Calculated properties

| Crystal | Case | Method | Remark | Result |
|---|---|---|---|---|
| hydroxylated ZrO₂(1̄11) in the monoclinic phase, with 4.5 bridging OH/nm² | reaction O-H* + Ru(C6H6)(chd) → O-Ru(C6H6)(chd·H)* (Ru(C6H6)(chd) = (benzene)(1,3-cyclohexadiene)ruthenium), surface cell area 1.33 nm², p = 10 Pa | transition-state theory on r2SCAN+rVV10 | this method missed its lab check on sticking probabilities; a lower path may exist; the product can fall back, so it assumes a further step that takes 1 s; the saddle may be that of another motion; with estimated vibrations | log10 of the net rate per site in s⁻¹ at 150 °C, ignoring competing reactions -15.1; log10 of the net rate per site in s⁻¹ at 250 °C, ignoring competing reactions -15.1; log10 of the net rate per site in s⁻¹ at 350 °C, ignoring competing reactions -15.1; log10 of the net rate per site in s⁻¹ at 450 °C, ignoring competing reactions -15.2 |
| amorphous SiO₂ with 4.1×10¹⁴ OH/cm² | reaction O-[C10H23Si]* + HfCl4 → O-HfCl3* + [C10H23Si]Cl at a full inhibitor layer of (dimethylamino)dimethyl(octyl)silane (bound by SiMe2(nOct)(NMe2) + H* → SiC10H23* + C2H7N; 2.8 per nm²), less one molecule per cell,, surface cell area 1.45 nm², p = 10 Pa | transition-state theory on HSE06-D3(BJ)//r2SCAN+rVV10 | not checked against measurements; an unconfirmed saddle; one patch of a glass that a learned potential made; the reference layer relaxed to a lower form; the separated products may be too high; the slab has a lower form; with estimated vibrations | log10 of the net rate per site in s⁻¹ at 150 °C, ignoring competing reactions -14.9; log10 of the net rate per site in s⁻¹ at 250 °C, ignoring competing reactions -12.0; log10 of the net rate per site in s⁻¹ at 350 °C, ignoring competing reactions -10.2 |
| pristine W(110) | reaction HfCp(OMe)3 → C8H13HfO3* + H* (by C-H scission; HfCp(OMe)3 = (cyclopentadienyl)trimethoxohafnium) at a full inhibitor layer of butanethiol (bound by BuSH → C4H9S* + ½ H2; 6.1 per nm²), less one molecule per cell,, surface cell area 1.48 nm², p = 10 Pa | transition-state theory on optB88-vdW//r2SCAN+rVV10 | not checked against measurements; an unconfirmed saddle; assumes that the H is carried off; the inhibitors move aside, over an unknown barrier; the reference layer relaxed to a lower form; with estimated vibrations | log10 of the net rate per site in s⁻¹ at 150 °C, ignoring competing reactions -22.0; log10 of the net rate per site in s⁻¹ at 250 °C, ignoring competing reactions -19.2; log10 of the net rate per site in s⁻¹ at 350 °C, ignoring competing reactions -17.3 |
| a-HfO₂ (F coverage: 6.7 nm⁻²) | reaction MoO2Cl2 → MoO2Cl* + Cl* at a full inhibitor layer of (dimethylamino)trimethylsilane (bound by SiMe3(NMe2) + F* → C2H6N* + SiC3H9F; 2.5 per nm²), less one molecule per cell,, surface cell area 1.19 nm², p = 10 Pa | transition-state theory on r2SCAN+rVV10 | not checked against measurements; one patch of a glass that a learned potential made; the product can fall back, so it assumes a further step that takes 1 s; the slab has a lower form; with estimated vibrations | log10 of the net rate per site in s⁻¹ at 250 °C, ignoring competing reactions -3.1; log10 of the net rate per site in s⁻¹ at 400 °C, ignoring competing reactions -5.3; log10 of the net rate per site in s⁻¹ at 550 °C, ignoring competing reactions -6.7 |
| pristine Mo(110) | reaction [C5H7O2]* + MoF6 → F* + [C5H7O2]MoF5* at a full inhibitor layer of acetylacetone (enol) (bound by Hacac → C5H7O2* + ½ H2; 3.3 per nm²), surface cell area 1.54 nm², p = 10 Pa | transition-state theory on r2SCAN+rVV10 | not checked against measurements; each molecule is taken to wait as the bound ion; the adsorbed precursor is ionized, so this holds only at about one per cell; the product can fall back, so it assumes a further step that takes 1 s; with estimated vibrations | log10 of the net rate per site in s⁻¹ at 250 °C, ignoring competing reactions -13.8; log10 of the net rate per site in s⁻¹ at 400 °C, ignoring competing reactions -8.2; log10 of the net rate per site in s⁻¹ at 550 °C, ignoring competing reactions -7.0 |
| clean TiN(100) | reaction Mo(CO)6 → Mo(CO)5* + CO* at a full inhibitor layer of benzenethiol (bound by PhSH → C6H5S* + ½ H2; 2.8 per nm²), less one molecule per cell,, surface cell area 1.78 nm², p = 10 Pa | transition-state theory on optB88-vdW//r2SCAN+rVV10 | not checked against measurements; its electronic state is in doubt; the inhibitors move aside, over an unknown barrier; the product can fall back, so it assumes a further step that takes 1 s; with estimated vibrations | log10 of the net rate per site in s⁻¹ at 150 °C, ignoring competing reactions -4.4; log10 of the net rate per site in s⁻¹ at 250 °C, ignoring competing reactions -6.6; log10 of the net rate per site in s⁻¹ at 350 °C, ignoring competing reactions -8.0 |
| amorphous Al2O3 with 7.2 OH per nm², carrying the product of O-H* + CoCp(CO)2 → O-Co(CO)2* + CpH | reaction Co(CO)2* + H2 → CoH(CO)2* + H* (with that H on an atom that held the fragment), 1.11 nm² cell, gas at 10 Pa | transition-state theory on HSE06-D3(BJ)//r2SCAN+rVV10 | not checked against measurements; one patch of a glass that a learned potential made; the product can fall back, so it assumes a further step that takes 1 s; the slab has a lower form; with estimated vibrations | log10 of the net rate per site in s⁻¹ at 150 °C, ignoring competing reactions -16.1; log10 of the net rate per site in s⁻¹ at 250 °C, ignoring competing reactions -15.3; log10 of the net rate per site in s⁻¹ at 350 °C, ignoring competing reactions -14.7; log10 of the net rate per site in s⁻¹ at 450 °C, ignoring competing reactions -14.3 |
| bare Ru(0001) | reaction Ru(EtCp)2 → C14H17Ru* + H* (by C-H scission; Ru(EtCp)2 = bis(ethylcyclopentadienyl)ruthenium) at a full inhibitor layer of (tert-butyl)(dimethylamino)dimethylsilane (bound by SiMe2(tBu)(NMe2) → SiC8H20N* + ½ H2; 1.9 per nm²), 1.57 nm² cell, gas at 10 Pa | transition-state theory on r2SCAN+rVV10 | not checked against measurements; an unconfirmed saddle; assumes that the H is carried off; the inhibitors move aside, over an unknown barrier; with estimated vibrations | log10 of the net rate per site in s⁻¹ at 150 °C, ignoring competing reactions -11.2; log10 of the net rate per site in s⁻¹ at 250 °C, ignoring competing reactions -9.3; log10 of the net rate per site in s⁻¹ at 350 °C, ignoring competing reactions -8.1 |
| β-Si3N4(0001) with 6.0 OH and 6.0 NH per nm², carrying the product of O-H* + MoCp2H2 → O-MoH(C5H5)2* + H2 | reaction MoH(C5H5)2* + H2 → MoH2(C5H5)2* + H* (with that H on an atom that held the fragment, and then MoC10H12 leaves to the gas), surface cell area 1.50 nm², p = 10 Pa | transition-state theory on HSE06-D3(BJ)//r2SCAN+rVV10 | not checked against measurements; an upper limit; the slab has a lower form | log10 of the net rate per site in s⁻¹ at 150 °C, ignoring competing reactions -13.4; log10 of the net rate per site in s⁻¹ at 250 °C, ignoring competing reactions -10.3; log10 of the net rate per site in s⁻¹ at 350 °C, ignoring competing reactions -8.1; log10 of the net rate per site in s⁻¹ at 450 °C, ignoring competing reactions -6.6 |
| pristine Cu(110) | reaction [C6H5N]H* + Hf(NMe2)4 → [C6H5N]Hf(NMe2)3* + HNMe2 (Hf(NMe2)4 = tetrakis(dimethylamido)hafnium) at a full inhibitor layer of aniline (bound by aniline → C6H6N* + ½ H2; 3.7 per nm²), less one molecule per cell,, surface cell area 1.08 nm², p = 10 Pa | transition-state theory on r2SCAN+rVV10 | not checked against measurements; with estimated vibrations | log10 of the net rate per site in s⁻¹ at 150 °C, ignoring competing reactions -0.4; log10 of the net rate per site in s⁻¹ at 250 °C, ignoring competing reactions -0.9; log10 of the net rate per site in s⁻¹ at 350 °C, ignoring competing reactions -1.6 |
| hydroxylated hexagonal La2O3(0001), with 10.0 OH per nm² | reaction O-H* + Hf(NMe2)4 → O-Hf(NMe2)3* + HNMe2 (Hf(NMe2)4 = tetrakis(dimethylamido)hafnium), 1.20 nm² cell, gas at 10 Pa | transition-state theory on HSE06-D3(BJ)//r2SCAN+rVV10 | r2SCAN+rVV10 missed its lab check on sticking probabilities; a lower path may exist; includes a rearrangement of the surface; other bonds change too; the slab has a lower form; the surface has many forms, and lower ones may exist | log10 of the net rate per site in s⁻¹ at 150 °C, ignoring competing reactions 4.1; log10 of the net rate per site in s⁻¹ at 250 °C, ignoring competing reactions 4.1; log10 of the net rate per site in s⁻¹ at 350 °C, ignoring competing reactions 4.0; log10 of the net rate per site in s⁻¹ at 450 °C, ignoring competing reactions 4.0 |
| wurtzite CoO(0001) with 5.7 bridging OH per nm² (a model of cobalt's native oxide) | reaction O-[C3H9Si]* + Ru(EtCp)2 → O-Ru(EtCp)* + [C3H9Si]EtCp (Ru(EtCp)2 = bis(ethylcyclopentadienyl)ruthenium) at a full inhibitor layer of (dimethylamino)trimethylsilane (bound by SiMe3(NMe2) + H* → SiC3H9* + C2H7N; 2.8 per nm²), less one molecule per cell,, 1.40 nm² cell, gas at 10 Pa | transition-state theory on r2SCAN+rVV10 | not checked against measurements; a higher saddle may lie on the way; from a constrained structure, not a true saddle; with estimated vibrations | log10 of the net rate per site in s⁻¹ at 150 °C, ignoring competing reactions -39.8; log10 of the net rate per site in s⁻¹ at 250 °C, ignoring competing reactions -32.5; log10 of the net rate per site in s⁻¹ at 350 °C, ignoring competing reactions -27.6 |